Calculated properties

Compound, Space group, Case, Theory, Remark, Photon energy at which absorption reaches 1 per μm [eV]
tetragonal Ag2 Cd1 O4, "I41/a, No. 88", "gap: HSE06, wavelength: 589, thickness: 500", "r2SCAN with independent particles and HSE06's gap, where absorption reaches 1 per μm", -, 2.18
MoAsO4, P21/c, "gap: HSE06, wavelength: 490, thickness: 500", "r2SCAN+U with independent particles and HSE06's gap, where absorption reaches 1 per μm", "by direct transitions alone, 0.30 eV above the indirect gap", 2.29
B-type yttrium oxide, -, "gap: HSE06, wavelength: 420, thickness: 500", "r2SCAN with independent particles and HSE06's gap, where absorption reaches 1 per μm", "by direct transitions alone, 0.35 eV above the indirect gap", 5.97
trigonal cesium antimony bromide, "P-3m1, No. 164", "gap: G0W0, wavelength: 589, thickness: 500", "r2SCAN+rVV10 with independent particles and G0W0's gap, where absorption reaches 1 per μm", "by direct transitions alone, 0.07 eV above the indirect gap", 3.22
SrHgSb2O7, Imma, "gap: G0W0, wavelength: 589, thickness: 500", "r2SCAN with independent particles and G0W0's gap, where absorption reaches 1 per μm", "by direct transitions alone, 0.91 eV above the indirect gap", 4.14
BeB2O4, Pc, "gap: HSE06, wavelength: 589, thickness: 500", "r2SCAN with independent particles and HSE06's gap, where absorption reaches 1 per μm", "by direct transitions alone, 0.44 eV above the indirect gap", 10.82
cubic As4 Ba4 Ti1, "P-43n, No. 218", "gap: HSE06, wavelength: 589, thickness: 500", "r2SCAN with independent particles and HSE06's gap, where absorption reaches 1 per μm", -, 1.66
tetragonal Br1 Cl10 Cs4 I1 Sb2, "P4/mmm, No. 123", "gap: HSE06, wavelength: 1064, thickness: 500", "r2SCAN with independent particles and HSE06's gap, where absorption reaches 1 per μm", "by direct transitions alone, 0.20 eV above the indirect gap", 1.01